VASP (PBE) run on NiSi2-contacted silicon with the Ir-first A-type interface and 1/3 Al occupancy of plane 0 at a doping level of 3×10²⁰/cm³ finished: depth of the Fermi level EF inside the slab's energy bands = 0.013 eV, log₁₀ ρc,n = -9.41 Ω cm², log10 of the p-type specific contact resistivity = -8.37 Ω cm²
Our DFT code (r2SCAN) run on CoSi2 on Si, type B, 1/3 Al in plane 1, doped to 2 × 10²⁰ cm⁻³ finished: depth of the Fermi level EF inside the slab's energy bands = 0.00 eV, log₁₀ ρc,n = -8.08 Ω cm², log10 of the p-type specific contact resistivity = -8.93 Ω cm²
DFT-PBEsol run on Lu3Si5–Si junction with doping density N = 3 × 10²⁰ cm⁻³ finished: depth of the Fermi level EF inside the slab's energy bands = 0.017 eV